Calculated properties

r²SCAN predicts that orthorhombic In5C3 (space group Pma2) has a magnetization M of 0.00 μB per atom.
r²SCAN predicts that orthorhombic calcium iodide (CaI2) (space group Pbcn) has a D_calc of 3.91 g cm⁻³, a signed distance to the hull of all other phases (positive above) of 36 meV/atom and a crystal binding energy relative to isolated atoms of 3.36 eV per atom. In the lab, CaI2 (P-3m1) shows a cohesive energy of 224.7 kcal/mol. In the lab, CaI2 (hexagonal, P-3m1) shows a density of 3.96 g/cm³.
r²SCAN+rVV10 predicts that rhombohedral NiCoTe3 (space group R-3m) has a formation energy of -0.12 eV per atom.
GGA-PBEsol gives MgTi2CN2 (space group P-3m1) an average volume per atom of 9.8 Å³ per atom.
r²SCAN+rVV10 predicts that tetragonal MoNi2ZnP3 (space group P4/nmm) has a formation energy of -0.32 eV per atom.
r²SCAN gives monoclinic hafnium oxide a D_calc of 10.10 g cm⁻³, a signed distance to the hull of all other phases (positive above) of -389 meV/atom and a crystal binding energy relative to isolated atoms of 7.82 eV per atom. Experiment gives it a density of 10.108 g/cm³ (monoclinic, baddeleyite type, 298 K, X-ray density) and a cohesive energy of 7.6959 eV per atom (monoclinic, 0 K).
r²SCAN+U gives monoclinic Li8Mn3Si4O15 (space group C2) a magnetization M of 0.00 μB per atom.
r²SCAN predicts that orthorhombic WFeB (space group Pnma) (spin-paired calculation) has a B_0 of 356 GPa.
r²SCAN predicts that orthorhombic Mn2CoZn (space group Imm2) (remark: the magnetic order is undecided) has a magnetization M of 0.00 μB per atom.
DD-r²SCANH with spin-orbit coupling predicts that triclinic Cs10MoAs14O3SI2 (space group P1) has a computed band gap E_g of 1.95 eV.
r²SCAN+U predicts that monoclinic NiAlO2 (space group P21/m) has a computed minimum direct band gap of 1.14 eV.
r²SCAN+U gives CaNiMoO6 (space group P-1) a D_calc of 4.47 g cm⁻³ and a signed distance to the hull of all other phases (positive above) of 72 meV/atom.